Computed values

Formula  Space group  Theory  Result
hexagonal KSnAs  P6₃mc, hexagonal  optB86b-vdW  calculated least direct gap 0.48 eV
NaHfF5  Fmm2  hybrid DFT (HSE06)  calculated least direct gap 8.18 eV; density 4.73 g/cm³; energy above competing phases 114 meV/atom